Computed values

DFT-r2SCAN gives the (1 1 0) Mg2InSbN4 surface (Pmn2_1) (outermost layer InN, subsurface MgN) an outer atoms move out from slab middle (N) of -0.01 Å and an outer atoms move out from slab middle (In) of -0.24 Å. r²SCAN with HSE06 band edges predicts that Mo vacancy in Sr5Mo2N7 (P-1) (site 2i at 0.38 0.79 0.41, in the growth that favours it most) has a formation energy with Fermi level at valence band top (charge 0) of 6.80 eV, a formation energy with Fermi level at valence band top (charge -1) of 8.21 eV, a formation energy with Fermi level at valence band top (charge -3) of 11.05 eV and a formation energy with Fermi level at valence band top (charge -4) of 13.42 eV. r²SCAN+rVV10 with HSE06 band edges gives the point defect Mg_Sb in CsSbPo2 (P2_1/c) (in the growth that favours it most) a formation energy with Fermi level at valence band top (charge +1) of 0.38 eV and a formation energy with Fermi level at valence band top (charge -1) of 1.10 eV. r²SCAN+rVV10 with HSE06 band edges predicts that the point defect V_Ac in Ac3Si2S8I (C2/c) (site 8f at 0.2 0.38 0.68) (remark: further charges may be stable) has a transition level above valence band (+1/-1) of 0.99 eV, a transition level below conduction band (+1/-1) of 3.02 eV, a transition level above valence band (-2/-3) of 1.67 eV and a transition level below conduction band (-2/-3) of 2.34 eV. DFT-r2SCAN predicts that the (0 0 1) α-Ga4GeO8 surface (outermost layer O, subsurface Ga) has a calculated gap at face of 1.60 eV. r²SCAN+rVV10 with HSE06 band edges predicts that Ba2TiS4 (Pnma) has a n type limit below conduction band of 0.32 eV. r²SCAN with HSE06 band edges gives K on Ba's site in Ba2ZnSi2O7 (C2/c) (remark: further charges may be stable) a transition level above valence band (0/-1) of 1.25 eV and a transition level below conduction band (0/-1) of 4.67 eV. DFT-r2SCAN predicts that the (1 0 1) LaPtAl surface (Pnma) (outermost layer La, subsurface Pt) has a tensile surface stress averaged over directions of 2.1 N/m.